rutile TiO2, (101) epilayer with -1% biaxial strain, sp. gr. P21/c by DFT (PBEsol) (remark: not checked against measurements) => minimum Γ-point optical phonon wavenumber (24-atom cell, without LO/TO splitting) 32 cm^-1, highest Γ-point optical phonon frequency (24-atom cell, without LO-TO splitting) 810 cm^-1
anatase TiO2 with 3 Sc for Ti and 1 interstitial Sc in 16 formula units, lowest arrangement found, stress-free, space group P1 by DFT (PBEsol) (remark: not checked against measurements) => minimum Γ-point optical phonon wavenumber (49-atom cell, without LO/TO splitting) 60 cm^-1, highest Γ-point optical phonon frequency (49-atom cell, without LO-TO splitting) 838 cm^-1